At the r2SCAN on r2SCAN+rVV10 geometries level, a surface O atom (bonded to 3 Hf, and to Al of the adsorbate; 3.1 Å below the adsorbate-free surface's top heavy atom) beside intact adsorbed AlEt3 on amorphous HfO2 with 6.7 F per nm² (coverage 0.84 per nm²) (remark: one small patch, and a learned potential made the glass; the surface is metastable, as it has a lower form) shows a ground-state QTAIM charge of O of -1.47 e and a Bader charge of O with the core hole (hole charge included) of -0.89 e.
At the r2SCAN on r2SCAN+rVV10 geometries level, a surface O atom (bonded to H and 2 Ga; level with the adsorbate-free surface's top heavy atom) beside reacted HF (split into F (on Ga) and H (on O)) on bare β-Ga2O3(010) (coverage 0.73 per nm²) (remark: the surface is metastable, as it has a lower form; other products may be lower) shows a ground-state QTAIM charge of O of -1.31 e and a Bader charge of O with the core hole (hole charge included) of -0.80 e.
At the r2SCAN on r2SCAN+rVV10 geometries level, a surface O atom (bonded to 2 Si, and to Al of the adsorbate; 0.1 Å above the adsorbate-free surface's top heavy atom) beside intact adsorbed AlCl3 on α-cristobalite-phase SiO2(101) with 4.9 surface Si-H species per nm² (0.61 nm⁻² coverage) shows a ground-state QTAIM charge of O of -1.67 e and a Bader charge of O with the core hole (hole charge included) of -0.97 e.
According to r²SCAN, the V(O)-Ta(Hf) associate in HZO in Pc (polar orthorhombic, layer-by-layer Hf/Zr ordering on (001), defect charge +1, O site (nearest neighbors: 2 Hf at 2.13–2.25 Å, 2 Zr at 2.13–2.26 Å)) has a Bader charge of one O atom 2.9 Å from the defect center of -1.30 e, a Bader charge of one O atom 3.0 Å from the defect center of -1.32 e, a Bader charge of one O atom 3.1 Å from the defect center of -1.32 e, an average net Bader charge of 2 oxygen atoms at a distance of 3.2 Å from the defect centre of -1.35 e, a Bader charge of one O atom 3.5 Å from the defect center of -1.34 e and a Bader charge of one O atom 4.3 Å from the defect center of -1.31 e.